Crystal & Space group & Method & Remark & Result \\
\hline
TlSr$_{2}$FeO$_{5}$ & Cmc2$_{1}$ & r2SCAN+U & - & spacing between the uppermost valence band and the next one of like spin 0.01 eV \\
SrLa$_{2}$Ga$_{6}$ & P6/mmm & DFT (r2SCAN) & - & Ga–Ga nearest-neighbor distance 2.46 angstrom; La–Ga nearest-neighbor distance 3.37 angstrom; Sr–Ga nearest-neighbor distance 3.38 angstrom \\
Ti$_{5}$C$_{4}$O & Immm & DFT (r2SCAN) & - & optical absorption per unit volume of a small spherical particle in water between 400 and 700 nm 11 μm²/μm³; optical absorption per unit volume of a small spherical particle in water between 700 and 1350 nm 10 μm²/μm³ \\
Li$_{2}$PrCoH$_{8}$ & P$\bar{3}$m1 & DFT (r2SCAN) & - & mean Bader atomic volume of lithium 3.2 Å^3; mean Bader atomic volume of praseodymium 19.3 Å^3; mean Bader atomic volume of cobalt 10.9 Å^3; mean Bader atomic volume of hydrogen 7.9 Å^3 \\
Na$_{5}$TaS$_{4}$Br$_{2}$ & Amm2 & r2SCAN+rVV10 & - & Ta–S nearest-neighbor distance 2.28 angstrom; Na–S nearest-neighbor distance 2.70 angstrom; Na–Br nearest-neighbor distance 2.77 angstrom \\
TiTa$_{4}$B$_{6}$ & Cmmm & DFT (r2SCAN) & - & worst-axis ρ$_{0λ}$ 19.6 ×10⁻¹⁶ Ω m² \\
Pb$_{2}$InNpBr$_{8}$ & P2/m & r2SCAN+U & - & μ$_{0M}$ 0.10 T \\
Rb3P2Cl9 & P-3m1 & r2SCAN+rVV10 shifted to the HSE06 gap & - & long-wavelength refractive index 2.10; optical permittivity ε$_{opt}$ 4.40; index of refraction at 589 nm 2.29; birefringence in the long-wavelength limit 0.005; Δn at 589 nm 0.018; optical absorption edge at 1 μm⁻¹ (direct transitions only) 2.63 eV \\
Ba2Ge2Si & C2/m & DFT (r2SCAN) & - & reflectance at a wavelength of 450 nm 39 %; reflectance at a wavelength of 550 nm 38 %; reflectance at a wavelength of 633 nm 42 %; reflectance at a wavelength of 650 nm 43 % \\
NpAmO5 & C2/c & hybrid DFT (HSE06) & - & computed minimum vertical gap between the valence and conduction bands 2.09 eV \\
Ba2PdBi2 & C2/m & r2SCAN+rVV10 & - & worst-axis ρ$_{0λ}$ 65.2 ×10⁻¹⁶ Ω m² \\
Rb$_{2}$NaHoF$_{6}$ & I4/m & DFT (r2SCAN) & - & crystallographic density D$_{x}$ 4.61 g/cm^3 \\
beta-nickel(II) pyrophosphate & - & r2SCAN+U & - & n(Ni 3d) per atom summed over filled states 8.2; occupied Ni 3d band center relative to the valence band maximum -2.40 eV; n(P 3p) per atom summed over filled states 1.1; occupied P 3p band center relative to the valence band maximum -5.93 eV; n(O 2p) per atom summed over filled states 5.1; occupied O 2p band center relative to the valence band maximum -3.37 eV \\
K$_{4}$Cu$_{3}$CdF$_{12}$ & Im$\bar{3}$m & DFT (r2SCAN) & - & computed total gap width in the non-metallic spin channel 3.28 eV \\
Na$_{3}$HBrCl & P2$_{1}$/m & r2SCAN+rVV10 & - & volume 24.1 Å³/atom \\
La$_{2}$InAlO$_{6}$ & P2$_{1}$/c & r2SCAN shifted to the HSE06 gap & - & long-wavelength refractive index 2.02; optical permittivity ε$_{opt}$ 4.08; index of refraction at 589 nm 2.06; birefringence in the long-wavelength limit 0.027; Δn at 589 nm 0.028; Abbe number V$_{d}$ 42 \\
TaNb$_{5}$Ru$_{4}$ & C2/m & DFT (r2SCAN) & - & real dielectric function ε$_{1}$(633 nm) 5.6; optical dielectric constant (imaginary part, 633 nm) 40 \\
Gd$_{3}$InO$_{6}$ & R$\bar{3}$ & DFT (r2SCAN) & - & mean Bader atomic volume of gadolinium 15.3 Å^3; mean Bader atomic volume of indium 11.9 Å^3; mean Bader atomic volume of oxygen 15.5 Å^3 \\
langasite-type Ba$_{3}$Zn$_{3}$(TeO$_{6}$)(PO$_{4}$)$_{2}$ & - & DFT (r2SCAN) & - & n(Te 5s) per atom summed over filled states 0.7; occupied Te 5s band center relative to the valence band maximum -9.09 eV; n(Te 5p) per atom summed over filled states 1.2; occupied Te 5p band center relative to the valence band maximum -5.01 eV; n(O 2p) per atom summed over filled states 5.2; occupied O 2p band center relative to the valence band maximum -2.76 eV \\
Tl$_{3}$Tb$_{2}$HoTe$_{6}$ & C2/m & r2SCAN+rVV10 shifted to the HSE06 gap & 4f levels left out & computed onset–gap separation (E$_{onset}$ − E$_{gap}$) 1.38 eV; optical absorption edge at 10 μm⁻¹ (direct transitions only) 2.82 eV; direct absorption coefficient at 589 nm 0.090 per μm; photovoltaic efficiency limit of a 0.5 μm film from direct optical transitions 5.2 % \\
Na$_{8}$Sb$_{2}$S & C2/m & r2SCAN+SOC & - & spin splitting of the valence band 0.00 meV; k-linear spin-splitting coefficient of the valence band 0.00 eV Å; CB spin splitting 0.00 meV; conduction band spin splitting parameter α$_{c}$ 0.00 eV Å \\
Ag$_{2}$CrO$_{2}$(PO$_{4}$) & C2/m & r2SCAN+U & - & depth of the opposite-spin VBM below the overall VBM 0.43 eV; width of the fully spin-polarized energy window above the CBM 1.06 eV \\
NbNi$_{2}$Rh & Pmmn & DFT (r2SCAN) & - & orbital-resolved DOS at E$_{F}$ for Nb 4d (eV⁻¹ per Nb atom) 0.33; orbital-resolved DOS at E$_{F}$ for Ni 3d (eV⁻¹ per Ni atom) 0.27; orbital-resolved DOS at E$_{F}$ for Rh 4d (eV⁻¹ per Rh atom) 0.38 \\
KSrSb & P4/nmm & r2SCAN+rVV10 & - & m$_{n}$* parallel to the (001) plane 0.29 m₀; effective electron mass in the c direction 0.46 m₀ \\
BaPbIn$_{2}$Br$_{6}$ & R3 & r2SCAN+rVV10 & - & Pb–Br nearest-neighbor distance 2.99 angstrom; In–Br nearest-neighbor distance 3.05 angstrom; Ba–Br nearest-neighbor distance 3.20 angstrom \\
Y$_{3}$RuIn$_{3}$Ge$_{2}$ & P$\bar{6}$2m & DFT (r2SCAN) & - & unscreened Drude plasma energy 2.06 eV; unscreened plasma energy (minimum over polarisation directions) 1.86 eV; lowest plasmon frequency 13.92 eV; solar absorptance of an opaque sample 50 %; luminous transmittance of a 10 nm thick film 22 %; hyperbolic bandwidth 0.00 eV \\
C15H13ClN4O4 & P-1 & r2SCAN+rVV10 & - & n(N 2p) per atom summed over filled states 3.4; occupied N 2p band center relative to the valence band maximum -4.40 eV; n(Cl 3p) per atom summed over filled states 1.4; occupied Cl 3p band center relative to the valence band maximum -7.82 eV \\
ZnTeO$_{4}$ & Pbcn & DFT (r2SCAN) & - & n(Zn 3d) per atom summed over filled states 9.9; occupied Zn 3d band center relative to the valence band maximum -4.32 eV; n(Te 5s) per atom summed over filled states 0.7; occupied Te 5s band center relative to the valence band maximum -10.40 eV; n(Te 5p) per atom summed over filled states 1.3; occupied Te 5p band center relative to the valence band maximum -6.34 eV \\
La$_{2}$ZnGe$_{3}$ & Pmm2 & DFT (r2SCAN) & - & unscreened Drude plasma energy 3.25 eV; unscreened plasma energy (minimum over polarisation directions) 2.49 eV; lowest plasmon frequency 13.52 eV; −ε′/ε″ (633 nm) 0.00; solar absorptance of an opaque sample 44 %; luminous transmittance of a 10 nm thick film 29 % \\
RbCuAuCl$_{6}$ & P1 & r2SCAN+U+rVV10 & - & energy above the convex hull 84 meV/atom; crystallographic density D$_{x}$ 3.78 g/cm^3; formation energy with SOC -0.913 eV atom⁻¹ \\
Y$_{2}$Au$_{2}$In & P4/mbm & DFT (r2SCAN) & - & hyperbolic bandwidth 0.00 eV; mean ε2 over 800–2500 nm (interband only, no Drude term) 37 \\
MgRh$_{3}$B & Imm2 & DFT (r2SCAN) & - & free-carrier plasma frequency 4.88 eV; square root of the mean-square Fermi velocity 4.01 ×10⁵ m/s; ρ$_{0λ}$ product 9.87 ×10⁻¹⁶ Ω m²; smallest intraband plasma frequency 3.21 eV; largest principal value of ω$_{p}$ 6.05 eV; product of resistivity and electron mean free path along the most favourable axis 6.69 ×10⁻¹⁶ Ω m² \\